Formula & Space group & Case & Functional & Remark & Result \\
\hline
(0001) hcp Co surface & - & 10.1 Å thick layer & PBE & - & DOS within ~0.2 eV of E$_F$ 0.992 states/eV per atom; spin polarisation of the electronic states near the Fermi level -69.25 %; maximum local spin moment 1.750 μ_B \\
Pd-Ni compound Pd$_2$Ni$_5$ & C2/m & - & revPBE & - & DOS within ~0.2 eV of E$_F$ 1.517 states/eV per atom; spin polarisation of the electronic states near the Fermi level -76.72 %; maximum local spin moment 0.705 μ_B \\
SrCu2As2 & I4/mmm & (101) surface, 7.7 Å film & PBEsol & - & DOS within ~0.2 eV of E$_F$ 0.368 states/eV per atom \\
niobium tungsten oxide NbWO$_4$ & Cm & - & PBE+D3(BJ) & - & DOS within ~0.2 eV of E$_F$ 0.342 states/eV per atom \\
(010) ordered NiGe$_{0.5}$Si$_{0.5}$ surface & Pmc2$_1$ & 16.9 Å thick layer & LDA & - & DOS within ~0.2 eV of E$_F$ 0.427 states/eV per atom \\
D022 TiAl3 & I4/mmm & (100) surface, 7.6 Å film & LDA & - & DOS within ~0.2 eV of E$_F$ 0.744 states/eV per atom \\
Co-Ni-Al compound CoNiAl$_2$ & Pmma & (100) slab, 6.1 Å thick layer & PBE & - & DOS within ~0.2 eV of E$_F$ 0.604 states/eV per atom \\
Al-Co compound Al$_3$Co & Pm$\bar{3}$m & (111) slab, 10.8 Å thick layer & PBE & - & DOS within ~0.2 eV of E$_F$ 0.464 states/eV per atom \\
(110) ordered Ta$_{0.5}$Nb$_{0.5}$C surface & P4/mmm & 8.9 Å thick layer & PBE & doubtful & DOS within ~0.2 eV of E$_F$ 0.417 states/eV per atom \\
tungsten molybdenum nitride WMoN & P2/m & - & PBE & - & DOS within ~0.2 eV of E$_F$ 0.562 states/eV per atom \\
hafnium tungsten chromium nitride HfW$_2$CrN$_2$ & P4mm & (110) slab, 4.3 Å thick layer & LDA & doubtful & DOS within ~0.2 eV of E$_F$ 0.706 states/eV per atom \\
(11$\bar{2}$0) hcp Re surface & P6$_3$/mmc & 9.7 Å thick layer & r2SCAN+SOC & - & DOS within ~0.2 eV of E$_F$ 0.662 states/eV per atom \\
platinum silicide Pt$_2$Si$_3$ & P6$_3$/mmc & - & LDA & - & DOS within ~0.2 eV of E$_F$ 0.317 states/eV per atom \\
tantalum tungsten sulfide TaWS$_4$ & Cm & ultrathin sheet, 2-layer & r2SCAN+D3(BJ)-ATM & - & DOS within ~0.2 eV of E$_F$ 0.350 states/eV per atom \\
tin hafnium germanide SnHfGe$_2$ & R3m & (11$\bar{2}$0) slab, 17.4 Å thick layer & r2SCAN & doubtful: the cells may differ in a second way, such as a distortion that only some of them made, so their differences needn't come from the stated change & DOS within ~0.2 eV of E$_F$ 0.410 states/eV per atom \\
(100) ordered W$_{0.5}$Mo$_{0.5}$N surface & Imm2 & 4.3 Å thick layer & optB88-vdW & - & DOS within ~0.2 eV of E$_F$ 0.680 states/eV per atom \\
4H-NbSe$_2$ & P$\bar{6}$m2 & ultrathin sheet, 2-layer & r2SCAN+D3(BJ) & - & DOS within ~0.2 eV of E$_F$ 0.896 states/eV per atom \\
IrCoCdSi & P4mm & (110) surface, 6.0 Å film & optB88-vdW & - & DOS within ~0.2 eV of E$_F$ 0.868 states/eV per atom; spin polarisation of the electronic states near the Fermi level -28.16 %; maximum local spin moment 0.641 μ_B \\
(100) C54 TiGe$_2$ surface & - & 3.8 Å thick layer & PBEsol & - & DOS within ~0.2 eV of E$_F$ 0.674 states/eV per atom \\
SrAl4 & I4/mmm & - & PBEsol & - & DOS within ~0.2 eV of E$_F$ 0.244 states/eV per atom \\
Ru & - & (0001)-cut slab, roughly 8 Å in thickness, outermost Ru sites occupied by Co & PBEsol & - & DOS within ~0.2 eV of E$_F$ 1.359 states/eV per atom; spin polarisation of the electronic states near the Fermi level -31.59 %; maximum local spin moment 1.742 μ_B \\
orthorhombic WP & - & - & vdW-DF-C09 & - & DOS within ~0.2 eV of E$_F$ 0.387 states/eV per atom \\
(10$\bar{1}$0) rhombohedral Ni$_3$C surface & - & 6.5 Å thick layer & LDA & doubtful & DOS within ~0.2 eV of E$_F$ 0.581 states/eV per atom \\
titanium iridium oxide TiIrO$_4$ & Cmmm & (100) slab, 12.7 Å thick layer & PBE & - & DOS within ~0.2 eV of E$_F$ 0.442 states/eV per atom \\